DFT results

With PBEsol, we obtain for monoclinic Ba4CdSnAs4 in Cm (remark: doubtful: the cell and its end members may not have kept one structure) a Ba2CdAs2–Ba2SnAs2 mixing energy (Cmc21 endmembers as reference) of 42.92 meV per atom.